Simulation summary

## rhombohedral bismuth arsenide BiAs3(0001) surface (R-3m, no. 166), 11.0 Å film
WC results
density of states within about 0.2 eV of the Fermi level: 0.190 states/eV per atom

## monoclinic intermetallic Fe5Ni(010) surface (C2/m, no. 12), 14.6 Å film
PBEsol results
remark: not the ground state; doubtful
density of states within about 0.2 eV of the Fermi level: 1.396 states/eV per atom
spin polarisation near the Fermi level: -8.63 %
largest spin moment on one atom: 2.870 μB

## orthorhombic intermetallic Y2PdCuAl4 (Amm2, no. 38)
HSE06 results
density of states within about 0.2 eV of the Fermi level: 0.223 states/eV per atom

## Pd2Ge (I4/mmm)
sX-LDA results
density of states within about 0.2 eV of the Fermi level: 0.361 states/eV per atom
mean Fermi velocity: 8.401 10⁵ m/s

## rhombohedral cadmium zinc tin oxide CdZn3SnO6 (R3m, no. 160), V_O^{×} center (next to 1 Zn), 33-atom cell, from the pure elements
SevenNet-0 (machine-learned potential) results
formation energy: 2.78 eV

## Ba3Si6N2O12 (P-3)
HSE06 results
calculated widest gap near the Fermi level: 6.365 eV
calculated gap between filled and empty levels: 6.365 eV
measured: optical gap = 5.25 eV (powder, Tauc plot with exponent 1/2, diffuse reflectance)

## tetragonal rubidium sodium iridium chloride Rb2NaIrCl6 (I4/m, no. 87), Cl_i^{×} center, 30-atom cell, from the pure elements
LDA results
formation energy: 0.49 eV

## monoclinic Zn4SSe3(010) surface (Cm, no. 8), 9.8 Å film
PBEsol results
ionization potential: 5.74 eV

## monoclinic Ga2Al2AsSb3 (C2, no. 5)
r²SCAN results
lattice constant a: 13.48 Å
lattice constant b: 6.036 Å
lattice constant c: 6.036 Å

## TaNb3C4 (Pm-3m)
LDA results
density of states within about 0.4 eV of the Fermi level: 0.359 states/eV per atom

## rhombohedral potassium ruthenium oxide KRuO3 (R-3m, no. 166)
PBEsol results
lowest optical phonon at the zone centre (negative if imaginary): -57.74 cm⁻¹

## hexagonal Hf4SnC2Bi (P-6m2, no. 187), Ga_Sn center, 1 in 4
r²SCAN results
remark: doubtful
substitution energy: -0.07 eV

## hexagonal intermetallic NbNi2Al (P63/mmc, no. 194), Ni_Nb^{×} center, 32-atom cell, from the pure elements
r²SCAN results
formation energy: 1.98 eV

## tetragonal titanium niobium oxide TiNbO4(110) surface (I41md, no. 109), 4.7 Å film
LDA results
density of states within about 0.2 eV of the Fermi level: 0.631 states/eV per atom

## tetragonal intermetallic Fe7Co5Pd2 (P4/mmm, no. 123)
HSE06 results
formation energy: -0.38 eV per atom

## tetragonal intermetallic Mg3PtPd2(101) surface (P4/mmm, no. 123), 11.5 Å film
HSE06 results
density of states within about 0.2 eV of the Fermi level: 0.265 states/eV per atom

## orthorhombic CoNiAuCuN (Pmmm, no. 47)
PBEsol results
volume: 11.0 Å³ per atom

## monoclinic intermetallic MgCoGa2 (P21/c, no. 14)
r²SCAN results
formation energy: -0.23 eV per atom

## monoclinic intermetallic Ba2Zn3In2 (C2/m, no. 12), V_Zn^{×} center (6-fold site), 28-atom cell
PBEsol results
density of states within about 0.4 eV of the Fermi level: 0.749 states/eV per atom

## monoclinic W2S3Te (P2/m, no. 10)
rev-vdW-DF2 results
shear modulus (Hill average): 38.11 GPa
Young's modulus (Hill average): 92.16 GPa
highest zone-centre vibration of the computed cell: 408.9 cm⁻¹
Poisson's ratio (Hill average): 0.209

## monoclinic intermetallic CaMgAuAl (C2/m, no. 12)
r²SCAN results
formation energy: -0.57 eV per atom

## hexagonal intermetallic ScPtNiGa (P63mc, no. 186)
HSE06 results
calculated band gap: 0.00 eV

## trigonal hafnium palladium telluride HfPd2Te6 (P-3m1, no. 164), Sn_Pd center, 1 in 8
r²SCAN+D3(BJ) results
lattice constant a: 4.022 Å
lattice constant c: 17.72 Å
mean distance from the doped site to its 6 nearest neighbours: 2.902 Å
change in volume per atom: 2.284 %

## Chevrel phase CaMo6S8, Cl_S center (next to 1 Ca and 3 Mo), 1 in 16
PBEsol results
density of states within about 0.4 eV of the Fermi level: 0.475 states/eV per atom

## monoclinic Ga5AlN4As2 (Cm, no. 8), P_N center (site 2 of 4), 1 in 12
PBEsol results
substitution energy: -0.20 eV

## MgTiIrGa (F-43m)
PBEsol results
volume: 14.7 Å³ per atom

## Cu4Si2Te3Se3 (P1)
OFR2 results
remark: doubtful: it includes the strain energy of another functional's geometry
formation energy: -0.17 eV per atom

## tetragonal intermetallic MgY2 (P4/mmm, no. 123), La_Y center (13-fold site), 1 in 16
PBEsol results
density of states within about 0.4 eV of the Fermi level: 1.220 states/eV per atom

## tetragonal calcium iridium gallium silicide CaIr2GaSi(100) surface (P4/nmm, no. 129), 6.2 Å film
LDA results
density of states within about 0.2 eV of the Fermi level: 0.418 states/eV per atom

## tetragonal intermetallic Ti3Ir2Pd (P4/mmm, no. 123)
PET-OMat-S (machine-learned potential) results
bulk modulus: 189 GPa

## cubic intermetallic ScIrBi(110) surface (F-43m, no. 216), 6.8 Å film
LDA results
density of states within about 0.2 eV of the Fermi level: 1.032 states/eV per atom

## orthorhombic intermetallic YLuNi2In4 (Amm2, no. 38)
HSE06 results
formation energy: -0.53 eV per atom